Relaxed structures from a DFT study of these cases:
- a regular Sn-Al bond with added 2 H near the interface of amorphous Al2O3 on SnO(001)
- a regular Sn-Al bond near the interface of amorphous Al2O3 on SnO(001)

They can include metastable forms and reference structures, such as a clean host or a free molecule. Learned potentials proposed many of the starting structures, and made any amorphous part.

A periodic cell (Al50H2O123Sn48, charge +2), relaxed in HSE06+D3(BJ):
223
Lattice="10.7281 0 0 0 10.7281 0 0 0 28.4067" pbc="T T T"
Sn 7.182 1.969 1.708
Sn 4.618 4.636 1.693
Sn 10.032 4.746 1.682
Sn 7.212 7.378 1.685
Sn 9.76 10.129 1.714
Sn 1.833 2.049 1.752
Sn 1.858 7.48 1.873
Sn 4.339 10.012 1.884
O 8.647 3.372 2.733
O 3.292 6.064 2.786
O 8.671 6.058 2.813
O 5.747 8.64 2.843
O 5.72 0.588 2.853
O 0.379 0.767 2.859
O 5.968 3.268 2.949
O 3.287 3.367 2.928
O 5.985 5.958 2.861
O 0.632 6.144 2.946
O 8.439 8.737 2.911
O 0.387 8.826 2.878
O 3.041 0.689 3.009
O 8.399 0.711 2.998
O 0.591 3.449 2.968
O 3.066 8.709 3.164
Sn 9.857 2.083 4.011
Sn 1.955 4.73 4.036
Sn 7.334 4.665 3.961
Sn 4.573 7.288 4.043
Sn 9.864 7.419 4.011
Sn 7.103 10.037 4.031
Sn 4.531 2.002 4.061
Sn 1.673 10.134 4.107
Sn 7.234 1.948 6.513
Sn 1.865 1.967 6.52
Sn 4.664 4.618 6.51
Sn 10.026 4.65 6.504
Sn 1.919 7.332 6.512
Sn 7.278 7.318 6.508
Sn 4.479 9.977 6.516
Sn 9.837 10.015 6.519
O 0.451 0.629 7.645
O 5.808 0.584 7.634
O 3.297 3.284 7.643
O 8.663 3.302 7.617
O 3.338 5.967 7.632
O 8.701 5.984 7.645
O 5.854 8.638 7.632
O 0.482 8.68 7.623
O 3.127 0.606 7.702
O 8.489 0.623 7.731
O 0.609 3.313 7.733
O 5.98 3.269 7.741
O 0.663 5.997 7.703
O 6.021 5.954 7.691
O 8.537 8.658 7.737
O 3.177 8.642 7.76
Sn 4.556 1.927 8.779
Sn 9.917 1.96 8.788
Sn 1.988 4.638 8.782
Sn 7.355 4.627 8.779
Sn 4.607 7.292 8.788
Sn 9.971 7.32 8.78
Sn 1.8 9.997 8.789
Sn 7.163 9.989 8.794
Sn 4.718 4.47 11.196
Sn 10.082 4.492 11.234
Sn 1.95 7.267 11.227
Sn 1.883 1.822 11.255
Sn 7.275 1.895 11.289
Sn 7.406 7.284 11.251
Sn 4.524 10.024 11.294
Sn 9.886 9.972 11.286
O 3.349 3.171 12.287
O 0.458 0.535 12.415
O 5.838 0.591 12.441
O 8.703 3.223 12.399
O 0.761 5.886 12.416
O 3.452 5.862 12.369
O 8.796 5.905 12.361
O 6.124 5.988 12.45
O 0.541 8.563 12.365
O 5.907 8.648 12.435
O 3.149 0.512 12.508
O 8.504 0.531 12.485
O 0.657 3.196 12.483
O 6.016 3.281 12.51
O 3.237 8.518 12.569
O 8.613 8.555 12.599
Sn 4.677 7.229 13.252
Sn 10.062 7.203 13.4
Sn 2.06 4.486 13.517
Sn 4.57 1.913 13.599
Sn 9.963 1.891 13.617
Sn 7.417 4.563 13.584
Sn 7.223 9.979 13.643
Sn 1.824 9.936 13.676
H 4.772 7.108 14.937
O 10.672 4.711 15.603
Al 10.612 6.7 15.98
O 1.736 6.323 16.244
O 3.326 8.803 16.398
Al 1.449 4.607 16.639
O 10.722 8.31 16.629
O 8.981 6.121 16.871
Al 9.571 4.465 16.952
O 8.595 3.048 17.245
O 2.686 3.576 17.194
Al 2.624 7.483 17.235
O 0.584 1.7 17.318
O 8.892 0.085 17.428
H 5.137 3.455 17.401
Al 3.896 9.903 17.579
Al 9.685 1.641 17.746
Al 9.829 9.291 17.677
O 3.433 0.803 17.882
Al 2.196 2.048 17.86
O 5.886 3.768 17.917
O 5.643 9.433 18.041
O 0.242 4.729 18.061
O 8.237 8.55 18.053
Al 8.292 6.832 18.323
O 4.059 6.904 18.336
Al 7.335 10.21 18.27
Al 7.413 2.783 18.646
O 6.602 6.524 18.714
O 1.645 7.107 18.725
O 6.66 1.169 18.762
Al 5.459 7.881 18.905
O 2.917 9.381 19.013
Al 5.883 4.976 19.225
O 10.61 9.437 19.289
O 9.128 2.017 19.389
Al 0.404 5.925 19.391
O 9.341 6.195 19.598
O 2.124 1.914 19.699
Al 3.142 6.176 19.709
Al 2.925 0.263 19.859
O 7.21 4.055 19.899
Al 1.507 8.572 19.926
O 7.716 10.108 20.057
O 1.834 5.008 20.195
O 4.546 5.21 20.349
Al 6.331 0.747 20.512
O 5.632 8.317 20.648
Al 9.463 9.791 20.595
O 4.478 0.575 20.668
Al 1.996 3.301 20.805
O 0.45 7.266 20.805
Al 9.811 2.134 20.957
O 2.943 7.375 21.02
O 1.838 9.964 21.089
O 6.164 2.296 21.413
Al 9.299 6.582 21.403
O 8.817 8.356 21.442
O 0.455 3.055 21.534
O 9.955 0.459 21.602
Al 7.105 8.976 21.565
O 3.507 3.193 21.733
Al 7.189 3.846 21.727
O 8.756 3.113 21.947
O 7.741 5.755 21.93
Al 4.403 7.917 21.911
Al 4.537 1.799 21.973
Al 1.378 6.41 22.102
O 6.711 10.648 22.119
Al 4.234 4.833 22.238
O 10.487 5.542 22.349
O 4.88 6.46 22.702
Al 2.03 9.447 22.752
O 2.53 5.26 22.891
O 3.791 9.206 22.95
Al 10.054 3.861 22.973
O 5.894 4.308 23.023
O 6.722 8.207 23.089
Al 6.604 6.321 23.166
O 1.426 7.819 23.236
Al 10.423 0.605 23.374
O 4.293 1.079 23.543
Al 7.275 0.616 23.611
O 1.227 10.593 23.771
O 10.469 2.277 23.881
O 8.885 10.711 24.006
O 7.166 2.275 24.103
O 9.022 4.367 24.348
Al 4.584 9.951 24.36
O 3.893 3.645 24.633
Al 2.553 4.798 24.64
Al 5.743 3.328 24.707
O 7.052 6.612 24.843
O 6.332 10.373 24.803
Al 6.83 8.418 24.905
Al 1.367 7.425 24.951
Al 3.635 1.792 25.093
O 0.966 4.265 25.171
O 5.041 8.386 25.252
Al 8.275 2.967 25.433
O 2.804 6.407 25.405
O 10.589 6.689 25.439
Al 0.384 2.491 25.564
O 3.504 10.596 25.607
O 1.999 1.807 25.681
Al 9.995 4.998 25.703
O 1.343 8.903 25.796
Al 9.023 10.586 25.814
Al 1.58 10.714 25.817
O 5.194 2.008 25.887
O 6.877 4.009 25.902
O 8.406 8.851 25.945
O 10.599 0.58 25.969
O 7.935 1.16 26.337
Al 4.229 7.188 26.303
Al 6.233 0.717 26.41
O 9.756 3.286 26.433
Al 6.978 5.693 26.352
Al 9.517 7.535 26.641
O 8.688 5.96 26.836
O 5.461 6.21 26.983
O 3.331 8.225 27.42
Al 3.795 9.975 27.387
Al 1.513 8.674 27.604
O 5.442 10.469 27.551
O 2.048 10.392 27.675
O 10.599 8.121 27.856

A periodic cell (Al50H2O123Sn48), relaxed in HSE06+D3(BJ):
223
Lattice="10.7281 0 0 0 10.7281 0 0 0 28.4067" pbc="T T T"
Sn 7.015 2.299 1.578
Sn 4.412 4.967 1.622
Sn 9.894 5.074 1.614
Sn 7.113 7.707 1.577
Sn 9.725 10.405 1.612
Sn 1.682 2.346 1.683
Sn 4.259 10.302 1.842
Sn 1.795 7.747 1.93
O 8.442 3.7 2.621
O 5.839 6.285 2.721
O 5.612 0.917 2.786
O 8.297 1.027 2.79
O 0.258 1.059 2.809
O 5.758 3.602 2.821
O 8.535 6.387 2.755
O 5.715 8.959 2.802
O 0.351 9.12 2.842
O 8.4 9.074 2.798
O 2.926 0.981 2.902
O 0.402 3.734 2.89
O 3.07 3.651 2.864
O 3.162 6.342 2.865
O 0.495 6.433 2.92
O 3.027 9.008 3.154
Sn 7.159 4.99 3.849
Sn 9.677 2.392 3.9
Sn 7.046 10.375 3.922
Sn 4.383 2.322 3.974
Sn 1.773 4.992 4.021
Sn 4.521 7.6 4.017
Sn 9.736 7.743 3.955
Sn 1.586 10.459 4.06
Sn 7.045 2.329 6.362
Sn 1.684 2.364 6.389
Sn 4.45 4.966 6.382
Sn 9.818 5.085 6.366
Sn 1.755 7.726 6.388
Sn 7.126 7.695 6.373
Sn 4.352 10.335 6.379
Sn 9.713 10.444 6.381
O 8.436 3.723 7.423
O 5.666 0.934 7.495
O 2.984 0.97 7.494
O 0.296 1.075 7.535
O 3.07 3.651 7.531
O 0.388 3.755 7.549
O 3.138 6.331 7.491
O 5.825 6.301 7.5
O 8.509 6.404 7.539
O 5.734 8.987 7.502
O 0.367 9.114 7.474
O 8.412 9.087 7.534
O 8.345 1.045 7.558
O 5.756 3.617 7.581
O 0.458 6.434 7.554
O 3.053 9.013 7.599
Sn 9.72 2.412 8.635
Sn 7.139 5.006 8.638
Sn 4.444 7.653 8.645
Sn 7.033 10.379 8.646
Sn 4.37 2.285 8.654
Sn 1.77 5.045 8.655
Sn 9.802 7.765 8.652
Sn 1.675 10.407 8.653
Sn 1.852 7.742 11.049
Sn 7.069 7.677 11.037
Sn 9.726 10.559 11.007
Sn 1.689 2.341 11.052
Sn 7.019 2.344 11.09
Sn 4.501 4.931 11.058
Sn 9.793 5.047 11.077
Sn 4.343 10.315 11.096
O 3.185 6.304 12.113
O 8.426 9.115 12.104
O 0.381 9.185 12.092
O 2.961 0.933 12.181
O 5.649 0.909 12.216
O 8.323 1.05 12.224
O 0.292 1.115 12.227
O 3.1 3.593 12.153
O 0.386 3.795 12.231
O 8.418 3.768 12.152
O 5.87 6.252 12.188
O 5.751 8.952 12.205
O 8.539 6.478 12.291
O 0.501 6.567 12.263
O 5.755 3.591 12.358
O 3.058 8.984 12.358
Sn 9.828 7.854 13.055
Sn 1.845 5.001 13.321
Sn 7.048 10.373 13.341
Sn 4.342 2.262 13.41
Sn 9.723 2.417 13.406
Sn 7.119 4.99 13.431
Sn 4.456 7.608 13.405
Sn 1.666 10.43 13.399
H 10.03 6.307 14.493
H 9.7 8.694 14.535
O 10.636 4.104 15.855
Al 10.504 6.06 15.999
O 1.605 5.839 16.277
O 3.105 8.453 16.538
O 0.159 7.791 16.747
Al 1.45 4.152 16.807
O 2.69 3.081 17.134
O 9.046 5.634 17.063
Al 1.93 7.351 17.079
Al 9.644 3.981 17.305
O 0.62 1.268 17.445
O 8.959 10.393 17.414
O 8.703 2.587 17.722
Al 9.937 8.897 17.73
Al 3.923 9.41 17.696
O 5.869 3.67 17.796
Al 2.254 1.622 17.929
O 3.449 0.326 18.009
Al 9.758 1.134 18.007
O 8.374 8.16 18.055
O 5.722 9.044 18.065
O 0.369 4.305 18.298
Al 7.405 9.845 18.288
Al 7.027 2.619 18.498
Al 8.434 6.472 18.486
O 4.433 6.345 18.598
O 6.778 0.873 18.804
O 1.789 6.769 18.788
O 6.826 6.277 19.006
Al 5.805 4.791 19.126
Al 5.611 7.55 19.075
O 3.147 8.957 19.232
O 0.046 9.075 19.299
Al 0.571 5.59 19.536
O 9.649 0.867 19.725
O 9.533 5.874 19.717
O 2.287 1.6 19.787
Al 3.314 5.842 19.822
O 7.161 3.743 19.907
Al 3.093 10.655 19.925
Al 1.651 8.242 20.037
O 7.75 9.756 20.063
O 1.982 4.7 20.336
O 4.646 4.819 20.542
Al 6.493 0.436 20.565
Al 9.619 9.75 20.553
O 4.635 0.257 20.751
O 5.757 8.056 20.795
Al 2.164 2.975 20.901
O 0.617 6.962 20.908
Al 10.05 1.687 21.182
O 3.067 7.032 21.156
O 1.95 9.669 21.176
O 9.015 8.151 21.429
O 6.318 1.962 21.512
Al 9.483 6.371 21.482
Al 7.3 8.679 21.616
O 0.628 2.742 21.66
Al 7.311 3.555 21.672
O 10.145 0.072 21.941
O 3.623 2.849 21.899
O 8.911 2.817 21.92
Al 4.693 1.482 22.044
O 7.937 5.483 22.003
Al 4.537 7.601 22.013
Al 1.563 6.108 22.193
O 6.93 10.355 22.185
Al 4.401 4.519 22.329
O 10.652 5.265 22.447
O 5.05 6.166 22.831
Al 2.163 9.154 22.83
Al 10.169 3.588 23
O 2.7 4.973 23.02
O 3.926 8.906 23.042
O 6.076 3.993 23.092
Al 6.788 6.031 23.223
O 6.948 7.92 23.172
O 1.569 7.527 23.339
O 4.469 0.775 23.632
Al 7.446 0.31 23.684
Al 10.574 0.268 23.658
O 1.442 10.303 23.914
O 10.576 2.002 23.991
O 7.357 1.96 24.217
O 8.999 10.384 24.194
O 9.187 4.088 24.426
Al 4.734 9.679 24.422
O 4.07 3.37 24.739
Al 2.733 4.524 24.746
Al 5.928 3.039 24.756
O 7.196 6.321 24.92
O 6.477 10.092 24.886
Al 1.529 7.137 25.046
Al 6.983 8.131 24.969
Al 3.802 1.524 25.16
O 1.144 4.005 25.307
O 5.194 8.11 25.334
Al 8.45 2.688 25.506
O 2.967 6.133 25.534
Al 0.556 2.252 25.635
O 0.015 6.417 25.55
O 2.157 1.538 25.74
O 3.673 10.327 25.689
Al 10.157 4.723 25.776
O 1.514 8.613 25.892
Al 1.75 10.433 25.851
O 0.017 0.279 25.98
O 5.358 1.728 25.966
O 7.039 3.725 25.978
Al 9.144 10.288 25.972
O 8.516 8.554 26.068
Al 7.122 5.412 26.417
Al 4.387 6.94 26.411
Al 6.383 0.425 26.479
O 8.084 0.868 26.51
O 9.918 3.014 26.528
Al 9.642 7.262 26.719
O 8.825 5.682 26.923
O 5.631 5.96 27.095
Al 3.932 9.741 27.447
O 3.493 7.988 27.542
O 5.6 10.184 27.64
Al 1.629 8.46 27.694
O 2.175 10.175 27.707
O 10.685 7.932 27.921

A periodic cell (Al50H2O123Sn48), relaxed in HSE06+D3(BJ):
223
Lattice="10.7281 0 0 0 10.7281 0 0 0 28.4067" pbc="T T T"
Sn 6.942 2.328 1.565
Sn 4.338 4.995 1.611
Sn 9.822 5.073 1.611
Sn 7.076 7.733 1.568
Sn 9.684 10.406 1.599
Sn 1.608 2.346 1.664
Sn 4.226 10.325 1.844
Sn 1.761 7.74 1.925
O 8.352 3.714 2.622
O 8.244 1.038 2.738
O 5.781 6.324 2.686
O 8.479 6.401 2.75
O 0.202 1.047 2.801
O 5.558 0.957 2.779
O 5.668 3.641 2.796
O 2.98 3.658 2.828
O 5.694 8.998 2.79
O 0.328 9.108 2.818
O 8.377 9.091 2.795
O 2.872 0.984 2.869
O 0.314 3.722 2.871
O 3.109 6.348 2.883
O 0.444 6.42 2.885
O 3.009 9.02 3.122
Sn 7.082 5.018 3.839
Sn 9.605 2.389 3.888
Sn 9.697 7.746 3.946
Sn 7.011 10.402 3.911
Sn 4.309 2.35 3.958
Sn 1.699 4.985 4.011
Sn 4.486 7.622 4.009
Sn 1.542 10.459 4.044
Sn 6.963 2.367 6.335
Sn 9.737 5.081 6.34
Sn 7.078 7.735 6.346
Sn 1.6 2.351 6.359
Sn 4.372 4.992 6.353
Sn 1.709 7.713 6.357
Sn 4.301 10.36 6.352
Sn 9.66 10.444 6.352
O 8.341 3.748 7.413
O 5.761 6.35 7.439
O 0.329 9.09 7.423
O 0.228 1.05 7.514
O 2.914 0.969 7.462
O 5.595 0.984 7.463
O 8.277 1.065 7.489
O 0.294 3.729 7.506
O 2.977 3.652 7.473
O 5.662 3.665 7.547
O 3.076 6.332 7.488
O 0.396 6.408 7.498
O 8.445 6.429 7.498
O 3.017 9.015 7.549
O 5.697 9.035 7.472
O 8.373 9.112 7.522
Sn 4.286 2.312 8.621
Sn 9.639 2.405 8.612
Sn 1.687 5.03 8.621
Sn 7.056 5.049 8.607
Sn 4.397 7.678 8.618
Sn 9.755 7.764 8.618
Sn 1.618 10.393 8.62
Sn 6.979 10.419 8.619
Sn 1.577 2.297 11.006
Sn 6.919 2.405 11.033
Sn 4.418 4.974 10.994
Sn 9.708 5.113 11.005
Sn 1.747 7.726 10.983
Sn 7.084 7.762 11.02
Sn 9.651 10.496 10.991
Sn 4.292 10.343 11.064
O 0.357 9.123 12.003
O 8.229 1.108 12.143
O 2.968 3.596 12.076
O 0.27 3.726 12.12
O 8.305 3.815 12.087
O 3.114 6.285 12.108
O 5.795 6.344 12.074
O 0.427 6.45 12.124
O 2.865 0.917 12.175
O 0.199 1.041 12.225
O 5.557 0.991 12.179
O 8.47 6.515 12.2
O 5.72 9.037 12.184
O 8.402 9.182 12.191
O 5.634 3.675 12.294
O 3.018 8.971 12.278
Sn 1.71 4.996 13.177
Sn 9.802 7.838 13.246
Sn 9.601 2.433 13.309
Sn 7.061 5.088 13.336
Sn 4.417 7.628 13.331
Sn 1.58 10.363 13.307
Sn 6.986 10.448 13.318
Sn 4.247 2.317 13.352
H 9.717 5.513 14.169
Al 10.387 5.502 15.583
O 10.692 3.779 15.992
H 0.771 9.084 15.961
O 1.32 5.878 16.274
O 3.272 8.319 16.535
O 0.532 8.486 16.688
Al 1.469 4.146 16.905
O 9.158 5.569 16.977
Al 1.977 7.336 17.031
O 2.734 3.11 17.229
Al 9.7 3.941 17.458
O 8.964 10.473 17.467
O 0.675 1.191 17.553
Al 3.985 9.374 17.684
O 8.732 2.582 17.843
O 5.896 3.652 17.843
Al 10.01 9.07 17.806
O 8.533 8.158 17.948
O 3.5 0.295 17.991
Al 2.318 1.606 17.965
Al 9.802 1.161 18.103
O 5.788 9.027 18.073
Al 7.432 9.868 18.296
O 0.425 4.264 18.401
Al 8.525 6.479 18.379
Al 7.043 2.604 18.556
O 4.49 6.311 18.644
O 1.755 6.805 18.724
O 6.796 0.859 18.844
O 6.912 6.289 18.92
Al 5.881 4.801 19.147
Al 5.673 7.534 19.076
O 3.198 8.938 19.22
O 0.078 9.09 19.377
Al 0.627 5.612 19.555
O 9.575 5.898 19.674
O 9.663 0.849 19.808
O 2.376 1.581 19.813
O 7.216 3.753 19.938
Al 3.419 5.799 19.896
Al 3.156 10.626 19.938
Al 1.703 8.238 20.033
O 7.792 9.7 20.055
O 2.058 4.705 20.34
Al 6.541 0.414 20.594
O 4.747 4.808 20.598
Al 9.655 9.74 20.63
O 4.691 0.228 20.775
O 5.809 8.013 20.803
Al 2.219 2.968 20.911
O 0.675 6.952 20.904
O 3.123 7.027 21.164
O 2.023 9.653 21.179
Al 10.102 1.665 21.255
O 6.361 1.95 21.527
Al 9.508 6.358 21.467
O 9.062 8.137 21.471
Al 7.341 8.651 21.629
O 0.68 2.746 21.664
Al 7.356 3.545 21.699
O 3.673 2.843 21.916
O 10.215 0.051 22.005
O 8.956 2.813 21.951
O 7.971 5.485 22.004
Al 4.594 7.588 22.044
Al 4.733 1.47 22.056
Al 1.602 6.107 22.209
O 7.016 10.342 22.186
Al 4.451 4.498 22.381
O 10.686 5.263 22.43
Al 2.217 9.153 22.84
O 5.081 6.151 22.875
Al 10.216 3.594 23.018
O 2.734 4.967 23.032
O 6.137 3.989 23.117
O 3.977 8.899 23.058
Al 6.827 6.017 23.242
O 6.96 7.911 23.181
O 1.612 7.526 23.345
O 4.513 0.768 23.644
Al 7.489 0.301 23.702
Al 10.628 0.255 23.738
O 1.516 10.306 23.926
O 10.628 2.006 23.996
O 7.403 1.953 24.23
O 9.032 10.368 24.215
O 9.231 4.09 24.437
Al 4.771 9.669 24.451
O 4.118 3.374 24.734
Al 5.977 3.032 24.776
Al 2.778 4.528 24.764
O 7.242 6.317 24.932
O 6.513 10.089 24.896
Al 7.015 8.125 24.984
Al 1.571 7.136 25.057
Al 3.847 1.518 25.171
O 1.186 4.013 25.315
O 5.231 8.103 25.35
Al 8.496 2.68 25.522
O 3.008 6.134 25.548
O 0.052 6.419 25.55
Al 0.608 2.268 25.638
O 3.722 10.335 25.714
O 2.201 1.544 25.75
Al 10.192 4.728 25.792
O 0.058 0.264 25.934
O 1.568 8.611 25.897
Al 1.806 10.43 25.863
O 5.4 1.73 25.977
O 7.089 3.72 25.992
Al 9.176 10.275 25.994
O 8.539 8.546 26.077
Al 7.162 5.407 26.43
Al 4.423 6.944 26.437
Al 6.424 0.426 26.496
O 8.127 0.867 26.521
O 9.966 3.009 26.535
Al 9.673 7.26 26.719
O 8.869 5.676 26.922
O 5.669 5.953 27.1
Al 3.969 9.754 27.493
O 3.533 7.997 27.561
O 5.649 10.177 27.648
Al 1.663 8.463 27.706
O 2.197 10.182 27.707
O 10.708 7.957 27.904

A periodic cell (Al50H2O123Sn48, charge +1, net moment 1 μB), relaxed in HSE06+D3(BJ):
223
Lattice="10.7281 0 0 0 10.7281 0 0 0 28.4067" pbc="T T T"
Sn 7.021 2.021 1.711
Sn 1.672 2.129 1.746
Sn 4.437 4.698 1.703
Sn 9.849 4.803 1.689
Sn 7.068 7.422 1.693
Sn 9.63 10.19 1.709
Sn 1.729 7.551 1.887
Sn 4.226 10.073 1.915
O 8.459 3.416 2.728
O 0.238 0.839 2.844
O 5.816 6.006 2.849
O 3.124 6.137 2.796
O 8.502 6.103 2.836
O 5.624 8.686 2.841
O 5.591 0.64 2.87
O 5.777 3.32 2.92
O 3.098 3.435 2.928
O 0.407 3.522 2.95
O 0.467 6.218 2.899
O 8.32 8.79 2.882
O 0.273 8.893 2.862
O 2.908 0.751 2.956
O 8.267 0.752 2.962
O 2.954 8.794 3.14
Sn 9.695 2.142 4.015
Sn 7.151 4.712 3.977
Sn 1.768 4.798 4.047
Sn 9.717 7.483 4.016
Sn 6.985 10.087 4.043
Sn 4.364 2.069 4.071
Sn 4.429 7.346 4.062
Sn 1.536 10.215 4.104
Sn 1.734 2.022 6.489
Sn 7.096 1.959 6.482
Sn 4.498 4.628 6.486
Sn 9.861 4.704 6.477
Sn 7.097 7.323 6.482
Sn 1.729 7.382 6.484
Sn 4.328 9.994 6.486
Sn 9.687 10.066 6.486
O 2.994 0.637 7.642
O 5.68 0.58 7.584
O 0.318 0.701 7.585
O 3.154 3.315 7.632
O 8.516 3.329 7.56
O 3.142 6 7.557
O 8.508 6.014 7.614
O 5.676 8.628 7.601
O 0.306 8.747 7.6
O 8.359 8.693 7.647
O 8.36 0.651 7.704
O 5.835 3.265 7.682
O 0.466 3.383 7.669
O 5.83 5.948 7.657
O 0.465 6.067 7.67
O 2.999 8.681 7.71
Sn 4.419 1.936 8.769
Sn 9.777 2.01 8.755
Sn 7.185 4.633 8.758
Sn 1.817 4.692 8.76
Sn 4.409 7.305 8.756
Sn 9.772 7.378 8.763
Sn 7.006 10 8.767
Sn 1.645 10.054 8.761
Sn 1.855 1.834 11.147
Sn 4.628 4.464 11.106
Sn 9.962 4.494 11.1
Sn 1.852 7.238 11.117
Sn 7.094 7.215 11.125
Sn 7.204 1.807 11.188
Sn 4.405 9.872 11.205
Sn 9.783 10.012 11.154
O 3.229 5.829 12.154
O 8.598 5.875 12.221
O 5.78 0.451 12.338
O 0.407 0.591 12.291
O 3.3 3.155 12.302
O 8.651 3.197 12.283
O 0.318 8.634 12.31
O 3.094 0.487 12.405
O 5.969 3.136 12.407
O 0.611 3.259 12.353
O 5.915 5.821 12.355
O 0.569 5.957 12.379
O 5.713 8.502 12.378
O 8.386 8.527 12.385
O 8.456 0.506 12.473
O 3.03 8.503 12.451
Sn 9.82 7.233 13.184
Sn 1.98 4.514 13.361
Sn 7.286 4.508 13.445
Sn 4.461 7.128 13.439
Sn 4.527 1.816 13.503
Sn 9.9 1.895 13.492
Sn 1.725 9.921 13.53
Sn 7.081 9.875 13.523
H 3.039 6.195 15.47
O 0.013 5.027 15.655
Al 10.04 6.744 15.766
O 2.491 6.201 16.279
O 3.509 8.839 16.438
Al 1.573 4.674 16.572
O 10.667 8.089 16.639
O 8.786 6.005 16.904
Al 9.674 4.48 16.994
O 2.699 3.523 17.13
O 8.76 3.022 17.274
H 5.368 3.5 17.334
O 0.702 1.554 17.361
Al 2.915 7.542 17.363
O 9.005 0.027 17.454
Al 4.069 9.944 17.602
Al 9.925 9.215 17.687
Al 9.805 1.584 17.762
Al 2.286 2.022 17.862
O 3.573 0.818 17.959
O 6.048 3.771 17.957
O 0.379 4.758 18.029
O 8.33 8.508 18.119
O 5.78 9.445 18.116
Al 7.464 10.201 18.315
Al 8.36 6.795 18.409
O 4.241 6.925 18.462
Al 7.564 2.77 18.679
O 1.789 7.086 18.693
O 6.793 1.164 18.802
O 6.711 6.519 18.879
Al 5.613 7.909 19.009
O 3.042 9.361 19.009
Al 6.007 4.947 19.293
O 0.006 9.389 19.284
O 9.259 1.984 19.411
Al 0.544 5.923 19.38
O 9.475 6.152 19.613
O 2.224 1.909 19.718
Al 3.285 6.145 19.769
Al 3.044 0.262 19.86
O 7.34 4.022 19.948
Al 1.641 8.551 19.933
O 7.85 10.099 20.098
O 1.957 4.988 20.193
O 4.659 5.154 20.404
Al 6.442 0.74 20.55
Al 9.598 9.763 20.608
O 4.587 0.558 20.698
O 5.749 8.35 20.729
Al 2.107 3.286 20.826
O 0.591 7.24 20.793
Al 9.932 2.104 20.986
O 3.067 7.364 21.049
O 1.958 9.942 21.092
Al 9.406 6.546 21.422
O 6.257 2.285 21.451
O 8.945 8.326 21.456
O 10.083 0.427 21.625
O 0.563 3.052 21.551
Al 7.24 8.977 21.619
O 3.603 3.169 21.776
Al 7.299 3.811 21.778
Al 4.633 1.775 22.011
O 8.87 3.079 21.973
O 7.852 5.732 21.958
Al 4.515 7.914 21.967
Al 1.484 6.403 22.129
O 6.828 10.646 22.153
Al 4.343 4.805 22.291
O 10.598 5.531 22.368
O 4.994 6.444 22.73
Al 2.133 9.44 22.768
O 2.636 5.251 22.912
Al 10.165 3.842 22.997
O 3.888 9.198 22.993
O 6.004 4.295 23.061
O 6.853 8.19 23.128
Al 6.717 6.303 23.2
O 1.519 7.812 23.251
Al 10.525 0.583 23.415
O 4.389 1.063 23.581
Al 7.368 0.601 23.658
O 1.335 10.582 23.782
O 10.578 2.262 23.895
O 8.98 10.694 24.032
O 7.261 2.266 24.125
O 9.116 4.349 24.358
Al 4.668 9.934 24.422
Al 5.839 3.313 24.746
O 3.992 3.637 24.655
Al 2.648 4.789 24.667
O 6.42 10.358 24.836
O 7.142 6.593 24.877
Al 6.918 8.402 24.942
Al 1.454 7.421 24.975
Al 3.732 1.769 25.135
O 1.055 4.256 25.174
O 5.129 8.36 25.271
O 2.888 6.399 25.426
O 10.671 6.679 25.442
Al 8.37 2.949 25.46
Al 0.481 2.478 25.584
O 2.094 1.803 25.71
Al 10.08 4.988 25.718
O 3.6 10.596 25.662
O 1.443 8.893 25.82
Al 9.119 10.566 25.847
O 5.293 1.996 25.921
O 6.977 3.992 25.932
Al 1.684 10.701 25.869
O 10.694 0.57 25.966
O 8.482 8.838 25.954
Al 4.307 7.184 26.342
O 8.03 1.147 26.351
O 9.853 3.274 26.445
Al 7.061 5.675 26.387
Al 6.327 0.702 26.461
Al 9.588 7.522 26.643
O 8.777 5.942 26.841
O 5.533 6.18 26.99
O 3.412 8.216 27.456
Al 3.876 9.97 27.498
O 5.546 10.424 27.57
Al 1.581 8.664 27.654
O 2.111 10.388 27.697
O 10.644 8.152 27.837
